formula	symmetry	functional	formation energy [eV atom⁻¹]
KZnHgGaSe4	I-4	PBEsol	-0.53